DFT results

formula  case  theory  remark  result
isolated Ta adatom on W(110) under 3% biaxial compressive strain  -  r²SCAN+rVV10  not checked against measurements  hopping diffusion barrier in the easiest direction 0.711 eV
reaction Ni(EtCp)* → Ni* + (EtCp)* on Ni/Si-terminated NiSi(010) (axes b < a < c)  -  r²SCAN+rVV10//rev-vdW-DF2  the same calculation in rev-vdW-DF2 missed its lab check  activation barrier from the adsorbed reactant 0.97 eV
reaction MoH2(EtCp)2* + O* → MoH2(cyclo[C(CH2CH2)CHCHCHCH])(EtCp)* + OH* on Mo(110) precovered with 9.1 O per nm²  simulation cell of 1.75 nm² in the surface plane  harmonic transition-state theory on RPBE//rev-vdW-DF2  an adsorbate's ring lies on the surface, and has nearly left its metal; may be too fast, as any rise to the separated fragments isn't counted  log10 of the forward rate constant in s⁻¹ (200 °C, per site at unit coverages) -19.6; log10 of the forward rate constant in s⁻¹ (300 °C, per site at unit coverages) -14.3; log10 of the forward rate constant in s⁻¹ (400 °C, per site at unit coverages) -10.5
single interstitial Sb atom in a-Ru72B28  seeded in the largest open-volume sites and relaxed, site-averaged  PBEsol on r²SCAN geometries  not checked against measurements; a learned potential made the glass; other atoms move most in some hops  solution energy at the easiest hop's saddle (against bulk Sb) 3.06 eV